Computed values

[r²SCAN] cubic ordered Ta0.5Nb0.5Co2 (F-43m): absorption cross section per unit volume of a small sphere in water from 400 to 700 nm = 11 μm²/μm³, absorption cross section per unit volume of a small sphere in water from 700 to 1350 nm = 3.6 μm²/μm³
[r²SCAN] Y2ScGe2 (P4/mbm): product of resistivity and electron mean free path along the least favourable axis = 45.4 ×10⁻¹⁶ Ω m², spin polarisation of the current = 22 %
[r²SCAN] monoclinic CoPtGe2 (P21/m): elastic stiffness constant C11 = 322 GPa, elastic stiffness constant C12 = 135 GPa, elastic stiffness constant C13 = 124 GPa, elastic stiffness constant C22 = 237 GPa, elastic stiffness constant C23 = 117 GPa, elastic stiffness constant C33 = 236 GPa
[r²SCAN+rVV10] monoclinic Ba5PdI4 (C2/m): formation energy = -1.4 eV atom⁻¹
[r²SCAN+rVV10] BaSrSnSe4 (Ama2): volume per atom = 32 Å³ per atom
[r²SCAN] tetragonal LaScMgSn2 (I-4m2) (remark: metallic, and in good metals electrons carry most of the heat): bulk/shear modulus ratio = 1.78, longitudinal wave velocity = 4.39 km/s, transverse wave speed cT = 2.49 km/s, Debye-averaged speed of sound = 2.77 km/s, characteristic Debye temperature Θ = 274 K, minimum lattice thermal conductivity κ_min = 0.58 W m⁻¹ K⁻¹
[r²SCAN] hexagonal La3PdAg2In3 (P-62m): wavelength of the reflectance dip = 400 nm, reflectance at the dip minimum = 42 %
[r²SCAN] orthorhombic Sr3Pd2Au3 (Cmcm): product of resistivity and electron mean free path along the least favourable axis = 37.5 ×10⁻¹⁶ Ω m²
[r²SCAN] orthorhombic ordered Sr0.5Ca0.5PdAl2 (Amm2): absorption cross section per unit volume of a small sphere in water from 400 to 700 nm = 24 μm²/μm³, absorption cross section per unit volume of a small sphere in water from 700 to 1350 nm = 6.6 μm²/μm³
[r²SCAN] orthorhombic Ti5Ta5Si6 (Amm2): ε2^inter(0.5 eV) = 76, ε2^inter(0.75 eV) = 43, ε2^inter(1 eV) = 31, ε2^inter(1.25 eV) = 25, ε2^inter(1.5 eV) = 23, ε2^inter(2 eV) = 25
[r²SCAN + SOC] orthorhombic Sr2SnSeS3 (Ama2): VB spin splitting = 0.00 meV, conduction-band spin splitting = 0.00 meV
[HSE06] orthorhombic ordered Cs0.5Li0.5PmS2 (Cmcm) (remark: 4f levels left out): calculated Eg (direct) = 2.73 eV